{"formula": "tetragonal WCrO₆", "sg": "P4/mmm, tetragonal", "xc": "PBE", "volume per atom [Å³ per atom]": 13.1}
{"formula": "hexagonal CoPt", "sg": "P6₃/mmc, hexagonal", "case": "ISPIN = 1", "xc": "LDA", "average DOS within approximately ±0.4 eV of the Fermi level [states/eV per atom]": 2.300}
{"formula": "tetragonal PbTi₂SnO₆", "sg": "P4/mmm, tetragonal", "xc": "r2SCAN", "remark": "doubtful", "me* [mₑ]": 0.70}
{"formula": "YFeNb2O8", "sg": "P2/c", "xc": "PBE+U", "maximum site-projected spin moment [Bohr magnetons]": 4.320}